Simulation summary

PET-OMat-S (machine-learned potential) predicts that NiCo2Al3 in P4/mmm has a lowest ω_opt(Γ) (< 0 if imaginary) of 154.2 cm-1.